Calculated properties

- CoNiGe2 (space group P2_1/m, #11): DFT-r2SCAN mean distance d_avg of the 12 nearest atoms from the Ge site 2.687 angstrom